Simulation summary

According to r²SCAN+rVV10, the (100) surface of tetragonal RbBa4Sb3O (I4/mcm, tetragonal) has an ionization potential of 2.47 eV. At the r²SCAN+rVV10 level, the (20-1) surface of monoclinic Nd2NI3 (C2/m, monoclinic) (remark: 4f levels left out) shows an ionization potential of 6.11 eV. According to r²SCAN+rVV10, the (0001) surface of trigonal Bi4Sb2Te3 (P-3m1, trigonal) has an ionization potential of 5.30 eV. According to r²SCAN+rVV10, the (110) surface of Al2TeS2 (I41md) has an ionization potential of 5.62 eV. According to r2SCAN, the (11-20) surface of hexagonal Cd2Ti3O8 (P63mc, hexagonal) has an ionization potential of 7.07 eV. According to r²SCAN+rVV10, the (102) surface of tetragonal Ga4GeAs2Se (I-42m, tetragonal) has an ionization potential of 5.18 eV. At the r2SCAN level, the (110) surface of tetragonal Ra2AuScO4 (P4/mmm, tetragonal) shows an ionization potential of 4.69 eV. According to r2SCAN, the (10-10) surface of trigonal ordered CuIn0.5Ga0.5O2 (P-3m1, trigonal) has an ionization potential of 5.00 eV.